Calculated properties

Calculations on Nb2CAs MAX phase with MACE-MPA-0 (machine-learned potential) yield a heat of formation of -0.6 eV/atom. Calculations on WO3 (Pm-3m, No. 221) with GGA-PBEsol yield a heat of formation of -2.2 eV/atom. In the lab, WO3 (Pm-3m) shows a formation enthalpy of -843 kJ/mol (ReO3 type).